a Si dangling bond with mixed back-bonding (two C, one N) near nitrided-SiO2-covered 4H-SiC(11-20) (0.6 Å into the 4H-SiC from interface 1, total charge 0, reaction: Si-F + H2O → Si-OH + HF) was studied in r2SCAN+rVV10 (remark: one path at one site in one model; an end point may not be fully relaxed; the reactants have a lower arrangement; not checked against measurements), where its initial state (IS) energy with the noninteracting neutral passivated defect and H<sub>2</sub>O gas molecule as the reference equals 0.12 eV.
Within r2SCAN+rVV10 on r2SCAN geometries, an additional Ru atom in BPSG containing three B and two P atoms for every 14 Si atoms (q = +1, midgap Fermi level, mean over the most stable site in each supercell) (remark: not checked against measurements; the glass is a bond-switching model) is found to have an insertion energy relative to bulk Ru of 3.97 eV and a solution energy referenced to the isolated Ru atom of -2.70 eV.
the first transition state in the aqueous cleavage of the Ga-P bond of Ga(OH)2(H2O)-PH2 (a cluster model of GaP) by acetic acid (3 further explicit waters, etchant at 1 mol/L, a path on which the metal first binds the new group; at this point: Ga-O forms) was studied in ωB97M-V/SMD//B3LYP-D4, where its Ga-P Wiberg bond order (bond to the leaving group) equals 0.96, its net atomic charge of the gallium centre from intrinsic atomic orbitals equals 1.07 e, its net atomic charge of the leaving P from IAO population analysis equals -0.20 e and its WBI(Ga–O, forming) equals 0.14.
Within ωB97X-D3(BJ), gaseous InH(NEt2) (name: (diethylamido)hydridoindium) is found to have a zero-point vibrational energy (ZPVE) of 3.918 eV.
Within r2SCAN+rVV10, the band of the rock of SiH3 bonded to O (2 modes per cell) at the reacting site before the step O-SiH3* + H2O → O-SiH2(OH)* + H2 (earlier: SiH3(NiPr2) binds at O-H and loses NiPr2 as HNiPr2) on α-cristobalite SiO<sub>2</sub>(101) slab bearing 4.9 single silanols (≡Si-OH) per square nanometer of surface (cell area 1.6 nm²) (remark: such values missed their lab check in r2SCAN+rVV10) is found to have a minimum harmonic wavenumber among the band's modes of 732 cm⁻¹ and a maximum harmonic wavenumber among the band's modes of 749 cm⁻¹.
Within RPBE//rev-vdW-DF2, the reaction SiClOC(CH3)(CHC(CH3)(O))* → acac* + SiCl* on Co/Si-terminated CoSi(100) (acac: acetylacetonate) (remark: the saddle has no imaginary mode on a rigid slab) is found to have a forward activation barrier from the adsorbed reactant of 0.40 eV.
C on Si's site in zinc-blende GeSi in F-43m was studied in hybrid DFT (HSE06), where its shortest C–Ge separation, defect charge 0 equals 2.12 Å and its Δr(C) from the lattice site, q = 0 equals 0.01 Å.
Within DFT (r2SCAN), an In atom (bonded to 5 O; 2.94 Å from the defect) at an O vacancy holding two H (charge +2; as one H on metal and a hydroxyl; the missing O was bonded to 1 In, 1 Ga and 1 Zn; nearest metals Ga at 1.8 Å, Zn at 2.1 Å, In at 2.1 Å, Ga at 3.0 Å and Zn at 3.6 Å) in amorphous 2:1:1 indium-gallium-zinc oxide (remark: such values missed their lab check, which had only other elements; a learned potential made the glass; includes a lasting rearrangement of the glass) is found to have a ¹¹⁵In C_Q of -245 MHz and an asymmetry η<sub>Q</sub> of the quadrupole coupling tensor of 0.61.
The reaction MeSO3H → O3SMe* + H* (by O-H scission; MeSO3H = methanesulfonic acid) on pristine Mo(110) (1.12 nm² supercell) was studied in optB88-vdW//r2SCAN+rVV10 (remark: not checked against measurements), where its ΔE<sub>r</sub> for forming the adsorbed products from the non-interacting reactants, with the surface annealed equals -3.23 eV.
OH⁻-induced splitting of SiH(GeH<sub>3</sub>)F-GeH<sub>3</sub> (SiGe model cluster) at its Si–Ge bond under aqueous conditions (microsolvated by 3 extra waters, 1 mol/L etchant, associative route) was studied in PBE0-D3(BJ)/SMD//B3LYP-D4 (remark: this method missed its lab check; the change with temperature is unreliable; rough, as its top isn't a saddle; ωB97M-V's barriers for Ge and SiGe are far above those from measured etch rates), where its per-bond log10 TST rate (rate in s⁻¹) for 1 M etchant at T = 80 °C equals 5.3.
polar orthorhombic (Pca21) HfO2 with Sc on 12.5% of the cation sites and compensating vacancies on 3.12% of the O sites (stress-free, one quasi-random Hf28Sc4O62 cell) was studied in DFT (PBEsol) (remark: not checked against measurements), where its K<sub>VRH</sub> equals 210 GPa and its shear modulus (Voigt–Reuss–Hill average) equals 98 GPa.
Within DFT (r2SCAN), the Y<sub>Zr</sub>–H<sub>i</sub> center in HZO in Pc (0 charge state, polar o-phase, Hf and Zr ordered on alternate (001) planes) (remark: such values missed their lab check) is found to have an initial-state shift in O 1s core-electron binding energy (ΔCEBE) from its perfect-crystal value, for a single atom 1.4 Å from the defect center of 1.58 eV, an initial-state shift in O 1s core-electron binding energy (ΔCEBE) from its perfect-crystal value, for a single atom 1.8 Å from the defect center of -0.16 eV, an initial-state shift in O 1s core-electron binding energy (ΔCEBE) from its perfect-crystal value, for a single atom 2.1 Å from the defect center of -0.16 eV, an initial-state shift in O 1s core-electron binding energy (ΔCEBE) from its perfect-crystal value, for a single atom 2.5 Å from the defect center of 0.06 eV, an initial-state shift in O 1s core-electron binding energy (ΔCEBE) from its perfect-crystal value, for a single atom 2.6 Å from the defect center of -0.38 eV and an initial-state shift in O 1s core-electron binding energy (ΔCEBE) from its perfect-crystal value, for a single atom 2.8 Å from the defect center of -0.21 eV.
Within hybrid DFT (HSE06), interstitial H in amorphous In-Ga-Zn oxide (In:Ga:Zn = 10:1:1) (mean over sites) (remark: a learned potential made the glass; not checked against measurements; in r2SCAN it would probably ionise first at some sites) is found to have a minimum one-step diffusion barrier for H hopping between metal neighbors in the -1 charge state of 0.84 eV.
Within DFT (r2SCAN), wurtzite-structure AlN containing 16.7 at.% calcium and 16.7 at.% hafnium relative to total cations ((0001) growth plane, +1% biaxial strain, disorder represented by a single quasi-random Al<sub>32</sub>Ca<sub>8</sub>Hf<sub>8</sub>N<sub>48</sub> supercell) (remark: not checked against measurements) is found to have a piezoelectrically stiffened longitudinal sound velocity along the c axis of 7.13 km/s.
A Ga atom (neighbours O at 1.84, 1.85 and 1.87 Å; H at 1.55 Å; nearest metal Zn at 2.94 Å; 1.55 Å from the defect) at interstitial H (charge -1; as H on metal; nearest metals Ga at 1.5 Å, Zn at 1.7 Å, Ga at 2.9 Å, Ga at 3.3 Å and Ga at 3.4 Å) in amorphous In-Ga-Zn oxide (In:Ga:Zn = 1:4:1) was studied in HSE06 on r2SCAN geometries (remark: such values missed their lab check; a learned potential made the glass; usually not the lowest form at this charge; the sign means little, as η is near 1), where its ⁷¹Ga C_Q equals 10.9 MHz and its asymmetry η<sub>Q</sub> of the quadrupole coupling tensor equals 0.93.
the N–Tc pair (neutral atoms, isolated) (lowest unrestricted SCF solution located) was studied in scalar-relativistic r2SCAN, where its ⟨S²⟩(R = 0.45 Å) equals 0.00, its ⟨S²⟩(R = 0.5 Å) equals 0.00, its ⟨S²⟩(R = 0.6 Å) equals 0.00, its ⟨S²⟩(R = 0.7 Å) equals 0.00, its ⟨S²⟩(R = 0.8 Å) equals 0.00 and its ⟨S²⟩(R = 0.9 Å) equals 0.00.